Computed values

Task: estimate the r2SCAN result for the Ba-In-Sn compound Ba5In5Sn (P-6m2).
Answer: bulk resistivity times mean free path along the axis where the product is largest 67.4 ×10⁻¹⁶ Ω m²

Task: estimate the r2SCAN result for the calcium rhodium boride Ca2Rh2B (C2/c).
Answer: bulk resistivity times mean free path along the axis where the product is largest 37.3 ×10⁻¹⁶ Ω m²

Task: estimate the r2SCAN result for the La-Rh-Sn compound La6Rh3Sn (P2_1/m).
Answer: bulk resistivity times mean free path along the axis where the product is largest 52.8 ×10⁻¹⁶ Ω m²

Q: What does r2SCAN give for the Zr-Mo-Cr compound Zr2Mo3Cr (R-3m)?
A: The bulk resistivity times mean free path along the axis where the product is largest is 41.5 ×10⁻¹⁶ Ω m².

Q: What does r2SCAN give for the actinium osmium silicide AcOsSi2 (P2_1/m)?
A: The bulk resistivity times mean free path along the axis where the product is largest is 28.1 ×10⁻¹⁶ Ω m².

Task: estimate the r2SCAN result for Nb13W3 (Amm2).
Answer: bulk resistivity times mean free path along the axis where the product is largest 5.67 ×10⁻¹⁶ Ω m²

Task: estimate the r2SCAN result for the Er-Pt-Ga compound ErPtGa (Pnma).
Answer: bulk resistivity times mean free path along the axis where the product is largest 23.9 ×10⁻¹⁶ Ω m²

Q: What does r²SCAN+rVV10 give for Nb1 Ni2 Se1 Te1 (Pnma)?
A: The bulk resistivity times mean free path along the axis where the product is largest is 315 ×10⁻¹⁶ Ω m².